{"formula": "cubic BaSnO3", "sg": "Pm-3m", "case": "K on Ba's site, in the growth that favours it most", "xc": "r²SCAN with HSE06 band edges", "remark": "further charges may be stable", "charge-state +1 formation energy (E_F at the VB maximum) [eV]": 2.25, "charge-state 0 formation energy (E_F at the VB maximum) [eV]": 1.66, "charge-state -1 formation energy (E_F at the VB maximum) [eV]": 2.17}
{"formula": "SrRa2Se3", "sg": "P-3m1", "case": "vacancy on the Se sublattice, site 2d at 1/3 2/3 0.85, in the growth that favours it most", "xc": "r²SCAN+rVV10 with HSE06 band edges", "remark": "further charges may be stable", "charge-state +2 formation energy (E_F at the VB maximum) [eV]": -3.67, "charge-state +1 formation energy (E_F at the VB maximum) [eV]": -2.12, "charge-state 0 formation energy (E_F at the VB maximum) [eV]": 0.56}
{"formula": "CdGa4Sb4Se", "sg": "R3m", "case": "O on Sb's site, site 3a at 0 0 0.95, in the growth that favours it most", "xc": "r²SCAN+rVV10 with HSE06 band edges", "charge-state +1 formation energy (E_F at the VB maximum) [eV]": 2.39, "charge-state 0 formation energy (E_F at the VB maximum) [eV]": 2.93, "charge-state -1 formation energy (E_F at the VB maximum) [eV]": 3.20}
{"formula": "ScSr3P3", "sg": "P21/c", "case": "Sr antisite on the Sc site, in the growth that favours it most", "xc": "r²SCAN+rVV10 with HSE06 band edges", "remark": "further charges may be stable", "charge-state +3 formation energy (E_F at the VB maximum) [eV]": 0.57, "charge-state +2 formation energy (E_F at the VB maximum) [eV]": 1.52, "charge-state +1 formation energy (E_F at the VB maximum) [eV]": 2.61, "charge-state -1 formation energy (E_F at the VB maximum) [eV]": 2.89}
{"formula": "Al2Ag2Te3S", "sg": "C2", "case": "Si replacing Al, in the growth that favours it most", "xc": "r²SCAN+rVV10 with HSE06 band edges", "charge-state +1 formation energy (E_F at the VB maximum) [eV]": -0.27, "charge-state 0 formation energy (E_F at the VB maximum) [eV]": 1.39, "charge-state -1 formation energy (E_F at the VB maximum) [eV]": 2.81}
{"formula": "Ga2GeTe", "sg": "I-42d", "case": "Si replacing Ga, in the growth that favours it most", "xc": "r²SCAN+rVV10 with HSE06 band edges", "charge-state +1 formation energy (E_F at the VB maximum) [eV]": 0.60, "charge-state -1 formation energy (E_F at the VB maximum) [eV]": 2.65}
{"formula": "polonium dioxide (PoO2)", "sg": "Fm-3m", "case": "Y replacing Po, in the growth that favours it most", "xc": "r²SCAN with HSE06 band edges", "remark": "further charges may be stable", "charge-state +3 formation energy (E_F at the VB maximum) [eV]": -0.36, "charge-state +2 formation energy (E_F at the VB maximum) [eV]": 0.37, "charge-state +1 formation energy (E_F at the VB maximum) [eV]": 0.94, "charge-state -1 formation energy (E_F at the VB maximum) [eV]": 1.58}
{"formula": "BeHgS2", "sg": "I-42d", "case": "Be self-interstitial, in the growth that favours it most", "xc": "r²SCAN with HSE06 band edges", "charge-state +2 formation energy (E_F at the VB maximum) [eV]": -0.30, "charge-state 0 formation energy (E_F at the VB maximum) [eV]": 4.00}